First-principles data

Within PBEsol, delta-WN (+3% biaxial strain in the (0001) plane, other dimensions held) (remark: doubtful: the k-mesh, or the interpolation on it, may be too coarse) is found to have a density of states within about 0.2 eV of the Fermi level of 0.524 states/eV per atom. Nb6Co7 mu phase (+3% biaxial strain in the (0001) plane) was studied in PBEsol, where its lattice constant a equals 4.952 Å, its lattice constant c equals 25.13 Å, its density equals 9.053 g/cm³, its mean distance to the nearest neighbour equals 2.487 Å, its shortest distance from Nb to its first shell of neighbours equals 2.562 Å and its longest distance from Nb to its first shell of neighbours equals 3.138 Å. Within PBEsol, ScInN2 (C2/m) (+0.8% biaxial strain in the (001) plane) is found to have a lattice constant a of 21.39 Å, a lattice constant b of 3.254 Å, a lattice constant c of 5.570 Å, a density of 6.467 g/cm³, a mean distance to the nearest neighbour of 2.273 Å and a shortest distance from Sc to its first shell of neighbours of 2.233 Å. CaH2O2 (P-3m1) was studied in HSE06, where its computed band gap equals 6.01 eV. Within r2SCAN, AgAlS2 (P3m1) (-1% uniaxial strain along [1-100]) (remark: without LO-TO splitting) is found to have a top optical phonon of 448 cm-1. grattarolaite (Fe3PO7) (-2.25% biaxial strain in the (0001) plane, other dimensions held) was studied in PBEsol (remark: not the ground state; without LO-TO splitting), where its top optical phonon equals 1049 cm-1. Within HSE06@PBE, KLiTaNbO6 (R3) is found to have a computed band gap of 4.69 eV. Within PBE, Ge2Sc2Te5 (Cm) is found to have a computed smallest direct gap of 1.058 eV.